compound & system & functional & remark & (0/-1) charge transition level above the VBM of amorphous ZrO2 [eV] \\
\hline
interstitial oxygen near the interface between amorphous ZrO2 and the underlying amorphous Al2O3 & 0.2 Å into amorphous Al2O3 from interface 2, bonded to 1 Al + 1 O + 2 Zr at charge 0 and to 1 Al + 2 Zr at charge -2 & TASK & one site in one model; a metastable level in HSE06; the same calculation in HSE06 missed its lab check & 1.47 \\